Computed values

## α-cristobalite SiO2(101) with 4.9 single silanols per nm², C atom (in C12H16HfN; bonded to H, 2 C and Hf; one of 8 alike) of the adsorbed product of the step O-Hf(MeCp)2(OMe)* + NH3 → O-Hf(MeCp)2(NH2)* + MeOH (earlier: Hf(MeCp)2Me(OMe) binds at O-H and loses Me as CH4), coverage 0.61 per nm²
r2SCAN ΔSCF on r2SCAN+rVV10 geometries results
remark: not checked against measurements; the product may have lower forms
core-level C 1s binding-energy shift (relative to C bonded to H, 2 C and Hf in gaseous Hf(MeCp)2Me(OMe), 1.42, 1.42 and 2.50 Å from its heavy neighbours): 0.38 eV
initial-state part of the C 1s shift (relative to C bonded to H, 2 C and Hf in gaseous Hf(MeCp)2Me(OMe), 1.42, 1.42 and 2.50 Å from its heavy neighbours): 0.89 eV
final-state (screening) part of the C 1s shift (relative to C bonded to H, 2 C and Hf in gaseous Hf(MeCp)2Me(OMe), 1.42, 1.42 and 2.50 Å from its heavy neighbours): -0.51 eV

## Ru(0001)-(2×2) with 0.25 ML of O in hcp sites, C atom (bonded to 3 H and N; 1.5 Å above the adsorbate-free surface's top heavy atom) of intact adsorbed Sn(NMe2)4, adsorbed at a surface density of 0.99 × 10¹⁴ per cm²
PBEsol ΔSCF on r2SCAN+rVV10 geometries results
remark: not checked against measurements; at best metastable, as a reacted form is lower; a bond of the surface opens
C 1s BE shift vs. C bonded to 3 H and N in Sn(NMe2)4(g) (WF of adsorbate-free surface added): -1.00 eV